Simulation summary

* tetragonal Fe8NiRh3 (P4/mmm, no. 123): r2SCAN meta-GGA B0 197 GPa
* Y5Co2Bi (I4/mcm): DFT (PBEsol) B0 61 GPa
* orthorhombic RhSbSe (Pca21, no. 29): r2SCAN meta-GGA B0 123 GPa
* orthorhombic Y3AuO (Cmcm, no. 63): r2SCAN meta-GGA B0 90 GPa
* tetragonal Li3MgSi4 (P41, no. 76): r2SCAN meta-GGA B0 58 GPa
* rhombohedral Ca2TeIBr (R3m, no. 160): r2SCAN+rVV10 B0 20 GPa
* monoclinic RuBe3 (P21/c, no. 14): r2SCAN meta-GGA B0 190 GPa
* tetragonal Li6MgCl8 (P-42m, no. 111): r2SCAN meta-GGA B0 21 GPa
* monoclinic As2Te2Se (P21/c, no. 14): r2SCAN+D4 B0 18 GPa
* rhombohedral Mg4Se3S (R-3m, no. 166): r2SCAN+rVV10 B0 71 GPa
* orthorhombic Be2SiS4 (Pmn21, no. 31): r2SCAN+rVV10 B0 63 GPa
* orthorhombic Zn2BeSe3 (Cmc21, no. 36): r2SCAN+rVV10 B0 72 GPa
* cubic CoNiBe2 (Fm-3m, no. 225): r2SCAN+rVV10 B0 213 GPa
* La2NiSe2S2 (I4/mmm): r2SCAN meta-GGA B0 78 GPa
* tetragonal divanadium hydride (P42/mnm, no. 136): r2SCAN meta-GGA B0 201 GPa; vs measured: VH0.5 (alloy): bulk modulus = 193.5 GPa (298 K, DAC XRD compression)
* Mg3SiN (Pm-3m): DFT (PBEsol) B0 86 GPa